DFT results

SevenNet-0 (machine-learned potential) gives HfZr<sub>2</sub>GeO<sub>8</sub> [P-4m2] a formation energy of -2.83 eV per atom.
MACE-MPA-0 (machine-learned potential) gives SiGe [Ama2] (+2% uniaxial strain parallel to [010]) an energy relative to the unstrained cell of 2.283 meV/atom and a uniaxial stress, positive in tension of 1.712 GPa.